| compound | space group | system | functional | remark | result |
|---|---|---|---|---|---|
| Mg2SnZn2Te5 | Imm2 | - | DFT-PBEsol | - | E$_{form}$ -0.4 eV per atom |
| BaMgZrSe4 | P4/nbm | - | DFT-PBEsol | - | V/N 31 Å3/atom |
| AgIn$_{2}$SbTe$_{2}$ | I$\bar{4}$m2 | - | LAK | - | E$_{form}$ -0.4 eV per atom |
| CaPd2Sn | R-3m | +1.5% uniaxial strain along [1-100] | DFT (r2SCAN) | - | mean ε$_{trans}$ -0.551 % |
| O$_{8}$Si$_{3}$W | Immm | - | PBEsol+SOC | doubtful: the gap is so narrow that the bands may be crossed or inverted | calculated minimum direct band gap 0.176 eV |
| CuGaI4 | C2 | - | hybrid DFT (HSE06) | - | lattice constant a 9.248 Å; lattice constant b 11.33 Å; c-axis lattice parameter 6.539 Å; mass per unit volume 4.395 g/cm3; mean nearest-neighbour (NN) spacing 2.587 Å; average distance between Ga and its 4 nearest neighbours 2.576 Å |
| Sc2HfTe4 | Cmmm | - | DFT (LDA) | - | calculated energy band gap 0.0 eV |
| C$_{2}$GaSiV$_{4}$ | P$\bar{6}$m2 | - | DFT (r2SCAN) | - | E$_{form}$ -0.6 eV per atom |
| Sc$_{2}$TaC$_{2}$ (scandium tantalum carbide) | C2/c | - | MACE-MPA-0 (machine-learned potential) | - | lowest ω$_{opt}$(Γ) (< 0 if imaginary) 115.4 cm⁻¹ |
| BaSrZn4 | P6/mmm | - | SCAN | - | average DOS within approximately ±0.2 eV of the Fermi level 0.743 states/eV per atom |
| intermetallic MnCo | Pmma | - | DFT (r2SCAN) | doubtful | highest zone-center phonon frequency of the computed cell 277.3 cm⁻¹ |
| W3MoC2Si2 | P3m1 | - | PET-OMat-S (machine-learned potential) | - | V/N 13 Å3/atom |
| CN$_{4}$Si$_{2}$ | Aea2 | under uniaxial strain of +2.4% in the [100] direction, other dimensions fixed | HISS | - | calculated energy band gap 6.5 eV |
| cubic BaF$_{2}$ | - | (110)-plane biaxial strain: +0.8% | DFT (r2SCAN) | - | strain energy 0.476 meV atom⁻¹; average in-plane normal stress (+ tensile, − compressive) 0.787 GPa |
| KRuSe$_{2}$ (potassium ruthenium selenide) | R3m | - | hybrid DFT (HSE06) | doubtful: the run may have ended in a false, metastable or unconverged electronic or spin state | calculated energy band gap 0.0 eV |
| In$_{2}$SnS$_{5}$ (indium tin sulfide) | P1 | with the lattice vectors of In$_{2}$SnSe$_{5}$ | PET-MAD-S 1.6 (machine-learned potential) | - | lowest ω$_{opt}$(Γ) (< 0 if imaginary) 41.51 cm⁻¹ |